DFT results

Compound  Space group  System  measured  Functional  Result
Cu<sub>2</sub>MgGeTe<sub>4</sub>  I-42m, tetragonal  (001)-oriented surface  -  r2SCAN meta-GGA  ionization potential 4.90 eV
ScTi<sub>2</sub>N  Cmmm, orthorhombic  -  -  r2SCAN meta-GGA  calculated band gap 0.00 eV
Sb8Se3S9  P-1  -  -  r2SCAN+rVV10  volume 25.4 Å³/atom
BaSiF<sub>6</sub>  R-3m, rhombohedral  -  formation enthalpy = -2894 kJ/mol (298 K)  r2SCAN meta-GGA  formation energy -3.84 eV/atom